r2SCAN+rVV10 run on adsorbed WCl5 on bare Pd(111), undissociated, 0.95 molecules/nm² finished: length of the shortest adsorbate-to-surface W-Pd bond = 2.63 Å, length of the shortest adsorbate-to-surface Cl-Pd bond = 2.40 Å, largest adsorption-induced change in W-Cl bond length = 0.206 Å